C₃Cr₂N₅Ti₆ (space group P1) was studied in vdW-DF2, where its average DOS within approximately ±0.4 eV of the Fermi level equals 0.341 states/eV per atom, its degree of spin polarisation around EF equals -13.92 % and its maximum site-projected spin moment equals 2.018 μ_B.
Within rMS-RPBEl, a neutral carbon vacancy (next to 2 Si) in ordered Sn₀.₅Si₃.₅C (space group Cm) (calculated in a cell of 30 atoms) is found to have an average DOS within approximately ±0.4 eV of the Fermi level of 0.196 states/eV per atom.
In₂Pt₉Zn (space group P4/mmm) was studied in DFT (r2SCAN), where its average DOS within approximately ±0.4 eV of the Fermi level equals 0.689 states/eV per atom.
Within DFT-PBEsol, a neutral oxygen vacancy (4-fold site) in Bi₂FeO₆Ti (space group R3) (calculated in a cell of 30 atoms) is found to have an average DOS within approximately ±0.4 eV of the Fermi level of 0.313 states/eV per atom, a degree of spin polarisation around EF of -94.65 %, a net magnetic moment of the simulation cell (spin only) of 12 μ_B and a maximum site-projected spin moment of 3.530 μ_B.